First-principles data

Compound  System  Method  Remark  Activation barrier relative to the adsorbed reactants [eV]
α-cristobalite SiO2(101) slab terminated by 4.9 single Si–OH groups per nm² of surface  etch step (*O)3SiCl + H2O(g) → (*O)2SiCl(OH) + *OH (H2O breaking the Si-O back bond), supercell cross-section 1.63 nm²  RPBE//r2SCAN+rVV10  r2SCAN+rVV10 missed its lab check on barriers; a higher saddle may lie on the way  1.91